Computed values

Formula	Symmetry	System	Method	Remark	Substitutional energy [eV]
Ta3Si5C8	Pm	Al substituting for Si (site 4 of 5), 1 in 10	r2SCAN-L	doubtful: it includes the strain energy of another functional's geometry	-1.00
Pb2CdSeTe2	P-3m1	As substituting for Te, 1 in 8	optB88-vdW	doubtful: it includes the strain energy of another functional's geometry	1.37
NaLi2AsO4	Pmn21	Cl substituting for O (site 2 of 3), 1 in 16	HSE06 hybrid DFT	-	3.11
CaLaBi6	P4/mmm	In substituting for Bi (next to 8 Bi and 4 Ca), 1 in 24	HSE06 hybrid DFT	doubtful: it includes the strain energy of another functional's geometry	0.01
trigonal TiMoCN	P-3m1	Zr substitutional on Ti (next to 6 N), substitution level 1/8	DFT (PBEsol)	-	0.55
tin arsenide (SnAs)	-	P substitutional on As in a sheet, substitution level 1/18	DFT (PBEsol)	-	0.12
trigonal Zr6FeSb2	P31m	Hf substitutional on Zr (14-fold site), substitution level 1/18	r2SCAN meta-GGA	-	0.04
trigonal Ni3Ga2Al	P-3m1	Si substitutional on Ga, substitution level 1/12	r2SCAN-L	doubtful: it includes the strain energy of another functional's geometry	-0.02
orthorhombic Ga5Al3AsSb7	Pmm2	Cd substitutional on Al (site 2 of 3), substitution level 1/6	r2SCAN meta-GGA	doubtful	0.85
orthorhombic Ga6As5Sb	Pmm2	Sn substitutional on As (site 2 of 3), substitution level 1/20	r2SCAN meta-GGA	doubtful	1.64
Zr3NbCu2	P4/mmm	Sc substituting for Nb, 1 in 4	r2SCAN meta-GGA	-	-0.14
rhombohedral PtN2O2	R-3m	Au substitutional on Pt, substitution level 1/7	DFT-LDA	doubtful: it includes the strain energy of another functional's geometry	2.45
cubic PoSe3	Im-3m	In substitutional on Po, substitution level 1/16	r2SCAN+rVV10	doubtful: the cells may differ in a second way, such as a distortion that only some of them made, so their differences needn't come from the stated change	-1.70
La6NbO12	R-3	Ca substituting for La, 1 in 12	DFT (PBEsol)	-	3.67
monoclinic Y4PtSe2S	P2/m	La substitutional on Y (next to 2 Pt, 1 S and 3 Se), substitution level 1/16	r2SCAN+SOC	doubtful: it includes the strain energy of another functional's geometry	-0.07
tetragonal Cu2ZnGeTe4	I-42m	Sn substitutional on Cu, substitution level 1/8	PET-OMAD-S (machine-learned potential)	-	1.15
orthorhombic Sc3Te4	Pbam	Br substitutional on Te (4-fold site), substitution level 1/16	PET-OMat-S (machine-learned potential)	-	-0.31
trigonal diplatinum silicide (Pt2Si)	P31m	Zn substitutional on Pt (4-fold site), substitution level 1/18	optB88-vdW	doubtful: it includes the strain energy of another functional's geometry	0.95
tetragonal RhNiAl2	P4/mmm	Si substitutional on Al (site 1 of 2), substitution level 1/12	r2SCAN meta-GGA	-	0.78
trigonal MgCd5S4Te2	P3m1	Sb substitutional on Te (next to 4 Cd), substitution level 1/8	GAM	doubtful: it includes the strain energy of another functional's geometry	1.30
tetragonal Pd9Au2Zn	P4/mmm	Cu substitutional on Pd (site 1 of 4), substitution level 1/18	DFT (PBEsol)	-	-0.10
TaNb2WS8	P-6m2	P substituting for S (site 3 of 4), 1 in 32	HSE06+D3(BJ)	doubtful: the cells may differ in a second way, such as a distortion that only some of them made, so their differences needn't come from the stated change	2.17
CoAl6Si2	P31m	Ge substituting for Si, 1 in 12	HSE06 hybrid DFT	-	-0.03
HgZn2S3	R3m	Cu substituting for Zn (site 1 of 2), 1 in 8	MACE-MPA-0+D3(BJ) (machine-learned potential)	-	1.40
monoclinic Rb2Ag2ZrS2Se2	C2	Ta substitutional on Zr, substitution level 1/4	HSE06 hybrid DFT	doubtful: it includes the strain energy of another functional's geometry	3.02
chalcopyrite silver aluminium selenide	-	Pb substitutional on Al, substitution level 1/10	DFT (PBEsol)	-	2.09
monoclinic Ag2CdSnSSe3	Cm	I substitutional on Se (site 2 of 2), substitution level 1/12	r2SCAN+D3(BJ)	-	0.51
Ca2MgO3	P-3m1	Cu substituting for Mg, 1 in 4	DFT (PBEsol)	-	4.87
rhombohedral ZnSb2Te	R3m	Br substitutional on Te, substitution level 1/7	rVV10	-	-0.47
rhombohedral Mo2CoNiSi2	R3m	Zn substitutional on Si (4-fold site), substitution level 1/8	r2SCAN+rVV10+SOC	doubtful: it includes the strain energy of another functional's geometry	0.58
rhombohedral BaCa	R-3m	Y substitutional on Ca, substitution level 1/16	PET-OMat-S (machine-learned potential)	-	0.69
tetragonal PtPd9Sn2	P4/mmm	Si substitutional on Sn, substitution level 1/8	DFT (PBEsol)	-	0.38